{"compound": "MnFe2Ni(11-20) slab", "space_group": "P-6m2, No. 187", "system": "slab thickness = 7.3 Å", "method": "PBEsol+DMFT", "max. long-lived d moment (PM state) [μ_B]": 2.986, "largest unscreened (instantaneous) d-shell local moment [μ_B]": 3.324}
{"compound": "WTiO4(110) slab", "space_group": "Pmc21, No. 26", "system": "slab thickness = 3.6 Å", "method": "HSE12s+SOC", "calculated minimum direct energy gap [eV]": 1.456}